Calculated properties

formula & symmetry & system & method & remark & result \\
\hline
Si-terminated Mo$_{3}$Si(110) with subsurface interstitial S & - & most stable subsurface site at depths of 2.15 to 4.3 Å, 1.5 S per nm² & rev-vdW-DF2 & metastable, as a structure with a displaced host atom lies over 1 eV lower & maximum host-atom displacement 1.12 angstrom; E$_{strain}$(host) 4.04 eV \\
chlorinated rutile TiO2(110), with 2.6 terminal Cl and 2.6 bridging Cl per nm² & - & etch step *TiCl2 + *O + HF(g) + H2O(g) → *TiCl2-F + *O-H + H2O(g), where F is shared with Ti (HF splitting its H-F bond over TiCl2 and O, with H2O as the proton's relay), at a site where one Ti atom starts bonded to O at 1.83, O at 1.84, O at 1.96, O at 2.01, Cl at 2.47, Cl at 2.50 Å, 1.15 nm² cell & r2SCAN+rVV10 & includes the strain of a crowded layer; other bonds change too; sensitive to the slab's thickness; the product isn't quite the equation's & ΔZPE of reaction (separated reactants → separated products) 0.14 eV \\
monoclinic HfO2 & P21/c & Mg on Hf's site next to a vacancy of O, on the O site with 4 Hf neighbours at a mean 2.20 Å, net spin 1 μB at charge -1 and 0 μB at charge -2, in a metastable form at charge -1 & DFT (r2SCAN) & such values missed their lab check & Franck–Condon shift d$_{FC}$ in charge state -1, from the geometry of charge state -2 0.95 eV; Huang–Rhys S of the final charge state -1 after a vertical transition at the geometry of charge state -2 29; ħω_eff, charge state q = -1, along the -1/-2 configuration coordinate 26 meV; Franck–Condon shift d$_{FC}$ in charge state -2, from the geometry of charge state -1 0.92 eV; Huang–Rhys S of the final charge state -2 after a vertical transition at the geometry of charge state -1 27; ħω_eff, charge state q = -2, along the -1/-2 configuration coordinate 27 meV \\
amorphous InGaZnO$_{4}$ & - & O atom (bonded to 2 In and 1 Ga; 2.98 Å from the defect) at an O vacancy with one H 2.6 Å away (charge -1; as H on metal; the missing O was bonded to 1 In, 1 Ga and 1 Zn; the metals nearest to the vacant site are In at 1.5 Å, Ga at 1.6 Å, Ga at 2.6 Å, Ga at 3.5 Å and Ga at 3.6 Å) & LAK on r2SCAN geometries & such values missed their lab check; a learned potential made the glass; the structure isn't a minimum in HSE06; metals trap two of the electrons, and in HSE06 such forms are almost never as stable as charge +1 & electric quadrupole coupling constant C_Q of the O-17 nucleus 5.29 MHz \\
dissociation of adsorbed SiH$_{2}$Cl$_{2}$ into adsorbed SiH$_{2}$Cl and Cl on the Co-covered, Si-terminated CoSi$_{2}$(111) surface (5.4 Co nm⁻²) & - & surface cell area 1.12 nm² & optB88-vdW//rev-vdW-DF2 & the same calculation in rev-vdW-DF2 missed its lab check on clean surfaces' barriers; the barrier may be far too high, as the path may not begin at the reactant's lowest pose; the program warned about an electronic state & transition-state energy relative to the separately adsorbed products 1.96 eV; E$_{TS}$ relative to the gas-phase reactant -0.57 eV \\
F-43m InP containing 6.1×10²⁰ cm⁻³ of Hf_In defects (3.12% of In sites) & - & periodic impurity array (q = 0), undoped r2SCAN+rVV10 latt. params., w/o SOC & LAK on r2SCAN geometries & not checked against measurements; dopant states pin the Fermi level, so the carrier count is an estimate & mean energy of the second-lowest majority-spin Hf d level in the conduction band relative to the VBM 2.65 eV; lower edge of the second-lowest majority-spin Hf d resonance in the conduction band relative to the valence band maximum 2.37 eV; E$_{top}$(second-lowest Hf d level, majority spin, in CB) − E$_{VBM}$ 2.77 eV; fractional occupancy of the second-lowest Hf d-derived level in the conduction band, majority spin 0.0 %; fraction of the second-lowest majority-spin Hf d conduction-band state localized on Hf 31 % \\
Al vacancy close to the SiO$_{2}$/Al$_{0.25}$Ga$_{0.75}$N interface for the two polar orientations of Al$_{0.25}$Ga$_{0.75}$N & - & site 5.8 Å inside Al$_{0.25}$Ga$_{0.75}$N from interface 1, where the metal face (0001) of Al$_{0.25}$Ga$_{0.75}$N meets SiO$_{2}$, with 4 N nearest neighbours & TASK & one site in one model; a metastable level in HSE06; the defect moves or rebonds away from this site; not converged with the cell's size; an unsure charge correction; the same calculation in HSE06 missed its lab check & +3/+2 CTL relative to the Al$_{0.25}$Ga$_{0.75}$N VBM 0.81 eV \\
thermal Ni(iPr-dad)2/CH$_{3}$CH$_{2}$I/H$_{2}$ ALD process for Ni on Ni(111) & - & doses: 10 Pa for 2 s then 100 Pa for 10 s then 100 Pa for 10 s, with 5 s purges, iPr-dad: 1,4-diisopropyl-1,4-diazabutadiene & a mean-field microkinetic model on rev-vdW-DF2 (worse than guessing on published processes) & this model missed its lab check; the model has no sink for the precursor's carbon, so any that stays limits growth; no growth of Ni, with solid C favoured; that may be false, as this functional puts deposition too far uphill & net growth per cycle of nickel at a deposition temperature of 100 °C 0.00 atoms/nm² \\
free-standing 2H-MoSe$_{2}$ monolayer with an adsorbed Mg atom & - & - & hybrid DFT (HSE06) & not checked against measurements & binding energy of the free neutral atom to the sheet (positive if bound) 0.14 eV \\
the gas-phase ligand exchange WH3Br2 + BH3 → WH4Br + BH2Br & - & - & r2SCAN-D4//ωB97X-D3(BJ) & not checked against measurements; strong spin-orbit coupling is left out & enthalpy of reaction at 298 K 68.3 kJ mol⁻¹ \\
CH$_{2}$CH$_{2}$OH(ads) on Ru(0001) at a preadsorbed hfac coverage of 1.3 nm⁻² & - & 1.59 nm² cell, hfac: hexafluoroacetylacetonate & r2SCAN+rVV10//rev-vdW-DF2 & the same calculation in rev-vdW-DF2 missed its lab check on clean surfaces; the clean surface's cell may differ in width & E$_{ads}$ − E$_{ads}$(clean surface), positive if weaker -0.36 eV \\
wurtzite (B4) ZnO with a bare (10$\bar{1}$0) surface & - & Cl atom (bonded to 2 Zn of the surface) of the adsorbed product of the step SiCl3* → SiCl2* + Cl* (earlier: Si2Cl6 dissociates at its bond to SiCl3; SiCl3 = trichlorosilyl), areal coverage of 0.75 per square nanometer & r2SCAN+rVV10 & the product may have lower forms & shortest Cl–Zn_surf bond distance 2.33 angstrom; longest Cl–Zn bond length to the surface 2.36 angstrom; perpendicular height above the outermost heavy atom of the adsorbate-free substrate 1.8 angstrom \\
BBr$_{3}$ + CH$_{3}$SH → BBr$_{2}$SCH$_{3}$ + HBr TS (protolysis, gas phase) & - & on the singlet potential energy surface & ωB97X-D3(BJ) & - & forming H–Br bond length 1.67 angstrom; Mayer bond order between the bond-forming H and Br atoms 0.51 \\
IrO$_{2}$ & No. 136 & vacancy-mediated Ag diffusion, substitutional on the Ir site, paired with an Ir vacancy, chemical potentials limited by the elemental phases or spontaneous vacancy formation, competing compounds neglected & RPBE on r2SCAN geometries & the same calculation in r2SCAN missed its lab check; a structure wasn't relaxed in its final electronic state; diffusion in real samples may be far faster & activation energy for diffusion including vacancy formation in the iridium-rich limit 6.13 eV; activation energy for diffusion including vacancy formation in the oxygen-rich limit 4.30 eV \\
α-cristobalite SiO2(101) with 4.9 single silanols per nm² & - & reaction O-GaEt2* + O3 → O-GaEt(CH2CH2-OOOH)* (oxidant's insertion; following O-H* + GaEt3 → O-GaEt2* + C2H6; the grafted Ga is bonded to one O and one OH of the surface), 1.63 nm² cell & HSE06-D3(BJ)//r2SCAN+rVV10 & not checked against measurements; a higher saddle may lie on the way; a lower path may exist; one determinant describes ozone poorly & transition state energy with respect to the isolated reactants 0.07 eV; barrier for the reverse reaction 2.34 eV \\
AlN(0001), with three F for every four top Al atoms & - & surface F atom (bonded to Al, and to In of the adsorbate; 0.1 Å below the adsorbate-free surface's top heavy atom) beside intact adsorbed InMe3, coverage 1.00 per nm² & HSE06 ΔSCF on r2SCAN+rVV10 geometries & its lab check passed, but had no case like this; the slab has an unscreened polarization field; partly dissociated, with a bond stretched by over 18%; the slab's own field lowers the top's lines by roughly 0.55 eV against the substrate's; at best metastable, as a reacted form is lower; a bond of the surface opens & F 1s core ionization energy (relative to the vacuum level of the surface with no adsorbate, calibrated using one experimental peak) 692.15 eV \\
α-PbO$_{2}$-type TiO$_{2}$ with 2 In substituted for Ti and 1 O vacancy per 16 formula units & - & relaxed to zero stress, lowest-energy configuration sampled & HSE06 on r2SCAN+rVV10 geometries & the same calculation in r2SCAN+rVV10 missed its lab check; the rutile cell can't hold a distortion that may lower it; these methods wrongly put other TiO2 phases below rutile; the α-PbO2-type cell's phonons weren't tested & total energy referenced to the rutile polymorph 15.9 meV per formula unit \\
rhombohedral TiBaO$_{3}$ & No. 160 & Pd at the Ba position (PdBa) & DFT (r2SCAN) & - & d$_{min}$(Pd–O), q = -1 2.17 angstrom; palladium displacement from the lattice site in the -1 charge state 0.65 angstrom; d$_{min}$(Pd–O), q = -2 2.60 angstrom; palladium displacement from the lattice site in the -2 charge state 0.45 angstrom \\
H-modified TiN(100) (22.4 H nm⁻² added to the bare surface) & - & recoil ejection of NH3 from the surface, COM kick to NH$_{3}$ along the outward normal, 1 N-Ti bond to slab, group's N at depth 0.64 Å from topmost atom, A$_{cell}$ = 0.71 nm², T = 0 K & r2SCAN molecular dynamics & not checked against measurements; may be off, as the trajectory didn't conserve energy well; the threshold for a recoil of one of its atoms alone could be quite different & threshold recoil energy E$_{th}$ 1.15 eV; threshold recoil energy / frozen-atom removal energy 1.00 \\
amorphous In-Ga-Zn oxide (In:Ga:Zn = 3:1:1) & - & O atom (bonded to 2 In, 1 Ga and 1 Zn at 1.94 to 2.21 Å), defect-free, quenched sample 5 & DFT (r2SCAN) & such values missed their lab check; a learned potential made the glass; the sign means little, as η is near 1 & electric quadrupole coupling constant C_Q of the O-17 nucleus 1.69 MHz; asymmetry parameter η of the electric field gradient tensor 0.97 \\
gaseous MoCl5(py) & - & name: pentachloro(pyridine)molybdenum & G0W0@ωB97X-D3(BJ)//ωB97X-D3(BJ) & not checked against measurements & vertical ionization energy from occupied level 25 (counted from the HOMO, degenerate levels as one) 18.8 eV; vertical ionization energy from occupied level 26 (counted from the HOMO, degenerate levels as one) 21.6 eV; vertical ionization energy from occupied level 27 (counted from the HOMO, degenerate levels as one) 24.0 eV; vertical ionization energy from occupied level 28 (counted from the HOMO, degenerate levels as one) 24.5 eV; vertical ionization energy from occupied level 29 (counted from the HOMO, degenerate levels as one) 24.8 eV; vertical ionization energy from occupied level 30 (counted from the HOMO, degenerate levels as one) 24.9 eV \\
amorphous mixed oxide of indium, gallium and zinc in the atomic proportions 2:1:3 & - & Ga atom (bonded to 4 O; 3.94 Å from the defect) at interstitial H (charge -1; as H on metal; nearest metals Zn at 1.7 Å, Zn at 1.9 Å, Zn at 2.5 Å, Zn at 2.8 Å and Zn at 3.1 Å) & DFT (r2SCAN) & such values missed their lab check; a learned potential made the glass; usually not the lowest form at this charge; includes a lasting rearrangement of the glass & ⁷¹Ga quadrupolar coupling constant C_Q 4.2 MHz; asymmetry parameter η of the electric field gradient tensor 0.65 \\
adsorbed NH$_{2}$ on a hydroxylated α-Al$_{2}$O$_{3}$(0001) slab with 5.1 terminal OH and 5.1 bridging OH per square nanometre & - & non-dissociative adsorption, θ = 0.73 nm⁻² & HSE06-D3//r2SCAN+rVV10 & not checked against measurements; at best metastable, as a reacted form is lower in r2SCAN+rVV10; a bond of the surface opens & E$_{ad}$ (negative values indicate attraction to the surface) -0.93 eV \\
wurtzite GaN & P63mc & K on Ga's site, charge 0, spin 1, about Cs symmetry, nucleus: Ga with 4 N at 1.94 to 2.00 Å, 4.95 Å from the atom with the most spin & hybrid DFT (HSE06) & - & ⁶⁹Ga quadrupole coupling constant 11.1 MHz; η$_{Q}$ 0.20; spin-up minus spin-down electron count in the atom's Voronoi cell 0.000 electrons \\
Zn(C$_{2}$H$_{5}$)$_{2}$(ads) on Ir(111) at a preadsorbed hfac coverage of 1.9 nm⁻² & - & 1.61 nm² cell, hfac: hexafluoroacetylacetonate & optB88-vdW//rev-vdW-DF2 & the same calculation in rev-vdW-DF2 missed its lab check on clean surfaces; an adsorbed state may be short-lived; it may split as it lands; the clean surface's cell may differ in width & E$_{ads}$ − E$_{ads}$(clean surface), positive if weaker -0.08 eV \\
isolated Pt adatom on Mg(0001) at an A step (square microfacet) & - & - & RPBE & the same calculation in r2SCAN+rVV10 missed its lab check on metal adatoms; the adatom is metastable, as it's lower once it enters or rearranges the surface & adsorption energy at the step foot, relative to the free atom (negative = bound) -6.021 eV \\
initially bare Si0.5Ge0.5(100), with buckled dimers (p(2×2)), after adsorbing 4.9 Cl per nm² & - & reaction HCl(g) → Cl(surface) + 1/2 H2(g), 1.23 nm² cell & r2SCAN+rVV10 & this method missed its lab check on metals; one random arrangement of the alloy & ΔE$_{r}$ averaged over coverage from 0 to this value -1.58 eV \\
ZrHfO$_{4}$ & No. 7 & Ga–Y defect pair (GaHf–YHf), ferroelectric orthorhombic phase with alternating (001) planes of Hf and Zr, q = -1, S = 1/2, near-C1 symmetry & DD-PBE0 on HSE06 geometries & a lower, rearranged state exists & combined contribution of all gallium atoms to the net spin magnetisation -0.01 electrons; combined contribution of all hafnium atoms to the net spin magnetisation 0.00 electrons; combined contribution of all oxygen atoms to the net spin magnetisation 1.02 electrons; combined contribution of all yttrium atoms to the net spin magnetisation 0.00 electrons; combined contribution of all zirconium atoms to the net spin magnetisation -0.01 electrons \\
surface-fluorinated bixbyite Y$_{2}$O$_{3}$(111) (F coverage: 3.1 atoms/nm²) & - & reaction Y* + 3 F* + HI(g) → Y vacancy + YF2I(g) + HF(g) at a top Y atom (originally bonded to 3 O and 3 F), 1.94 nm² surface cell & rev-vdW-DF2//r2SCAN+rVV10 & r2SCAN+rVV10 missed its lab check on which materials etch & ΔE$_{rxn}$ per atom removed (overall reaction) 7.99 eV \\
interstitial-type O defect near the boundary of non-crystalline Al$_{2}$O$_{3}$ on non-crystalline In$_{3}$GaZn$_{2}$O$_{8}$ & - & 3.4 Å into the amorphous In3GaZn2O8 from interface 2, bonded to 1 In + 1 O + 1 Zn at charge 0, bonded to 1 In + 2 Zn at charge -2, Fermi level at the VBM of amorphous In3GaZn2O8, against O2 molecules & HISS & one site in one model; not checked against measurements & defect formation energy in charge state 0 0.40 eV; defect formation energy in charge state -1 2.87 eV \\
gas-phase conversion of SiHCl$_{2}$NH$_{2}$ to SiHCl(NH$_{2}$)$_{2}$ via protonolysis by NH$_{3}$ with release of HCl & - & - & PBE0-D3(BJ)//ωB97X-D3(BJ) & - & enthalpy of reaction at 298 K 28.0 kJ mol⁻¹ \\
the reaction Pt(CH3)2(CO)2* → Pt(CH2)(CH3)(CO)2* + H* on Si-terminated PtSi(011) (axes b < a < c) precovered with 17.7 Pt per nm² & - & 1.58 nm² cell & rev-vdW-DF2 & this method missed its lab check on clean surfaces' barriers; the surface itself rearranges; only an estimate, as no saddle converged; the clean surface's value is doubtful; it binds differently on the clean surface & transition-state energy relative to that on the clean surface, both referenced to the gas phase -1.29 eV \\